Calculated properties

Within DFT-LDA, monoclinic La1 Sb1 Se1 Y1 (space group P2/m) is found to have a formation energy of -1.59 eV/atom.
Within DFT (PBEsol), Y6AlGaN2 (space group Fm-3m) is found to have a formation energy of -1.05 eV/atom.
Within MS2, BaPtP2 (space group P2/m) is found to have a formation energy of -0.88 eV/atom.
CaPtAl (space group P-62m) was studied in vdW-DF3-opt1, where its formation energy equals -0.96 eV/atom.